DFT results

We ran MACE-MPA-0+D3(BJ) (machine-learned potential) on Te substituting for P in As5P (space group Aem2) (1 in 6) and found that its substitution energy is 0.07 eV.

We ran HSE06 hybrid DFT on substitutional Al on the Pt site (AlPt) in L12 Pt3Sn (1 in 24) and found that its substitution energy is -0.60 eV.

We ran HSE06 hybrid DFT on substitutional Ga on the Al site (GaAl) in Cr-Cu-Al compound CrCuAl (space group P4/nmm, #129) (1 in 8) and found that its substitution energy is 0.32 eV.

We ran HSE06+D3(BJ) on substitutional Pb on the Zr site (PbZr) (site 1 of 3) in Zr5P2Se4 (space group C2/m, #12) (1 in 15) and found that its substitution energy is 4.00 eV.

When substitutional Pt on the Cu site (PtCu) (9-fold site) in zirconium copper germanide Zr3Cu4Ge2 (space group P31m, #157) (1 in 12) is calculated with AM05 (remark: doubtful: it includes the strain energy of another functional's geometry), the substitution energy is -1.05 eV.

We ran r2SCAN meta-GGA on substitutional Si on the Ga site (SiGa) (site 4 of 7) in Ga7AlN6As2 (space group P3m1, #156) (1 in 21) and found that its substitution energy is 0.43 eV.

When substitutional Ag on the Cd site (AgCd) in cadmium zinc selenide CdZn2Se3 (space group I-4m2, #119) (1 in 5) is calculated with SevenNet-0+D3(BJ) (machine-learned potential), the substitution energy is 1.21 eV.

We ran r2SCAN meta-GGA on substitutional Br on the Cl site (BrCl) in a sheet of Y2GeCl2 (1 in 14) and found that its substitution energy is 0.37 eV.